With optB86b-vdW, we obtain for HfZr in P-3m1 (on the lattice of ZrTi) a calculated band gap Eg of 0.0 eV.
With GFN1-xTB (tight binding), we obtain for Ge2SiC in P-4m2 (+1% biaxial strain in the (001) plane) a calculated band gap Eg of 0.0 eV.
With HSE06@PBE, we obtain for ZnCdMgS₃ in P3m1, No. 156 a calculated band gap Eg of 2.6 eV.
Calculations on a sheet of GaAlTe2 (+1.6% biaxial strain in its plane) with PBE0@PBE yield a calculated band gap Eg of 3.1 eV.